Task: estimate the transition-state theory on r2SCAN+rVV10 result for a single Nb adatom at a close-packed step of Pt(100) (remark: this method missed its lab check on barriers; the adatom is metastable, as it's lower once it enters or rearranges the surface; the program warned about an electronic state; the prefactor is assumed, and may be tenfold off).
Answer: step-down rate per path via exchange with a step-edge atom at 25 °C 9.2e+08 s⁻¹, step-down rate per path via exchange with a step-edge atom at 100 °C 4.8e+09 s⁻¹, step-down rate per path via exchange with a step-edge atom at 250 °C 3.2e+10 s⁻¹ and step-down rate per path via exchange with a step-edge atom at 400 °C 9e+10 s⁻¹

Q: What does transition-state theory on r2SCAN+rVV10 with RPBE's prefactor give for a single In adatom at a close-packed step on the Ni(100) surface (remark: this method missed its lab check on barriers; the prefactor is assumed, and may be tenfold off)?
A: The step-down rate per path via exchange with a step-edge atom at 25 °C is 5.7e-05 s⁻¹, the step-down rate per path via exchange with a step-edge atom at 100 °C is 0.12 s⁻¹, the step-down rate per path via exchange with a step-edge atom at 250 °C is 730 s⁻¹ and the step-down rate per path via exchange with a step-edge atom at 400 °C is 91000 s⁻¹.

Task: estimate the transition-state theory on r2SCAN+rVV10 with PBEsol's prefactor result for a lone Fe adatom at a square-microfaceted A step on Pd(111) (remark: this method missed its lab check on barriers; the adatom is metastable, as it's lower once it enters or rearranges the surface; the slab's magnetism may be an artefact; the prefactor is assumed, and may be tenfold off).
Answer: step-down rate per path via exchange with a step-edge atom at 25 °C 1.4e+11 s⁻¹

Q: What does transition-state theory on r2SCAN+rVV10 with PBEsol's prefactor give for an individual Mo adatom at the Ru(0001) B-step with triangular microfacets (remark: this method missed its lab check on barriers; the program warned about an electronic state; the slab's magnetism may be an artefact; the prefactor is assumed, and may be tenfold off)?
A: The step-down rate per path via exchange with a step-edge atom at 25 °C is 15000 s⁻¹ and the step-down rate per path via exchange with a step-edge atom at 100 °C is 720000 s⁻¹.

Q: What does transition-state theory on RPBE with PBEsol's prefactor give for an individual Al adatom at the Rh(111) B-step with triangular microfacets (remark: the same calculation in r2SCAN+rVV10 missed its lab check on barriers; the prefactor is assumed, and may be tenfold off)?
A: The step-down rate per path via exchange with a step-edge atom at 25 °C is 1.4e+07 s⁻¹, the step-down rate per path via exchange with a step-edge atom at 100 °C is 1.7e+08 s⁻¹, the step-down rate per path via exchange with a step-edge atom at 250 °C is 3e+09 s⁻¹ and the step-down rate per path via exchange with a step-edge atom at 400 °C is 1.5e+10 s⁻¹.

Q: What does transition-state theory on RPBE with PBEsol's prefactor give for a single Co adatom at a B step (with a triangular microfacet) of Ti(0001) (remark: the same calculation in r2SCAN+rVV10 missed its lab check on barriers; the prefactor is assumed, and may be tenfold off)?
A: The step-down rate per path via exchange with a step-edge atom at 25 °C is 1.5e+07 s⁻¹, the step-down rate per path via exchange with a step-edge atom at 100 °C is 1.7e+08 s⁻¹, the step-down rate per path via exchange with a step-edge atom at 250 °C is 2.9e+09 s⁻¹ and the step-down rate per path via exchange with a step-edge atom at 400 °C is 1.4e+10 s⁻¹.

Q: What does transition-state theory on PBEsol with r2SCAN+rVV10's prefactor give for an individual Mn adatom at the Ag(111) B-step with triangular microfacets (remark: the same calculation in r2SCAN+rVV10 missed its lab check on barriers; the prefactor is assumed, and may be tenfold off)?
A: The step-down rate per path via exchange with a step-edge atom at 25 °C is 4.2e+10 s⁻¹.

Task: estimate the transition-state theory on RPBE with r2SCAN+rVV10's prefactor result for a single Mn adatom at a close-packed step on the Al(100) surface (remark: the same calculation in r2SCAN+rVV10 missed its lab check on barriers; the adatom is metastable, as it's lower once it enters or rearranges the surface; the prefactor is assumed, and may be tenfold off).
Answer: step-down rate per path via exchange with a step-edge atom at 25 °C 3.6e+09 s⁻¹, step-down rate per path via exchange with a step-edge atom at 100 °C 1.5e+10 s⁻¹, step-down rate per path via exchange with a step-edge atom at 250 °C 7.8e+10 s⁻¹ and step-down rate per path via exchange with a step-edge atom at 400 °C 1.9e+11 s⁻¹